* Zr at the Σ9 (114)[1-10] symmetric tilt grain boundary in bcc Mo, one solute atom per 0.84 nm²: RPBE (remark: the same calculation in r2SCAN missed its lab check) energy change on moving the solute from a substitutional site in bulk Mo to the most stable segregation site -1.40 eV